Simulation summary

CoNiAu2Sn4 [#10], (100) biaxial strain, ε = +1% by DFT (LDA) => near-Fermi-level density of states (DOS, window half-width ≈ 0.2 eV) 0.509 states/eV per atom
YSe [#225], same cell size and shape as YS by WC => near-Fermi-level density of states (DOS, window half-width ≈ 0.2 eV) 0.416 states/eV per atom, average band velocity magnitude at E_F 9.737 10⁵ m/s
ordered Ta0.75Nb0.25C [#25], uniaxially strained by +1% along [001] by DFT-PBEsol => near-Fermi-level density of states (DOS, window half-width ≈ 0.2 eV) 0.858 states/eV per atom
WHfSSe3 [#156] by DFT-PBE => near-Fermi-level density of states (DOS, window half-width ≈ 0.2 eV) 0.155 states/eV per atom
Nb2Mo2CP3 [#156] by vdW-DF => near-Fermi-level density of states (DOS, window half-width ≈ 0.2 eV) 0.346 states/eV per atom
InAlCO [#156], (0001) biaxial strain, ε = +1.2% by DFT-PBEsol (remark: doubtful: the average over energy may be far from the value at the Fermi level itself, and can even change the other way) => near-Fermi-level density of states (DOS, window half-width ≈ 0.2 eV) 0.140 states/eV per atom
ZrSi3C2Ge2 [#160], at 10 GPa by rVV10 (remark: doubtful) => near-Fermi-level density of states (DOS, window half-width ≈ 0.2 eV) 0.351 states/eV per atom
NbSn2SSe5, free-standing 2D crystal, biaxial in-plane strain ε = +1% by DFT-PBE => near-Fermi-level density of states (DOS, window half-width ≈ 0.2 eV) 0.223 states/eV per atom, strain energy 1.598 meV/atom, mean normal membrane stress (tension positive) 0.666 N/m
SrAl2PbO6 [#123], at 6 GPa by DFT-r2SCAN => near-Fermi-level density of states (DOS, window half-width ≈ 0.2 eV) 0.433 states/eV per atom
rutile IrO2, uniaxially strained by -1.5% along [001] by revTPSS => near-Fermi-level density of states (DOS, window half-width ≈ 0.2 eV) 0.468 states/eV per atom
Co4AgCu3 [#139], uniaxially strained by +0.8% along [001] by revPBE => near-Fermi-level density of states (DOS, window half-width ≈ 0.2 eV) 0.936 states/eV per atom, DOS spin polarization near E_F -68.55 %, highest spin magnetic moment among all atomic sites 1.782 μB
Sb5Sn [R32] by DFT-PBEsol => near-Fermi-level density of states (DOS, window half-width ≈ 0.2 eV) 0.553 states/eV per atom
HfZr3Si4 [Pm], on the lattice of HfTi3Si4 by DFT (LDA) => near-Fermi-level density of states (DOS, window half-width ≈ 0.2 eV) 0.222 states/eV per atom
TiSnS4, free-standing 2D crystal, biaxial in-plane strain ε = -1.5% by DFT-PBE => near-Fermi-level density of states (DOS, window half-width ≈ 0.2 eV) 0.130 states/eV per atom, strain energy 4.484 meV/atom, mean normal membrane stress (tension positive) -1.304 N/m
TaNb2CN2 [#71] by DFT (LDA) => near-Fermi-level density of states (DOS, window half-width ≈ 0.2 eV) 0.416 states/eV per atom
CoNi2Si6 [Immm], +2% uniaxial strain along [010], other dimensions held by r2SCAN+rVV10 => near-Fermi-level density of states (DOS, window half-width ≈ 0.2 eV) 0.131 states/eV per atom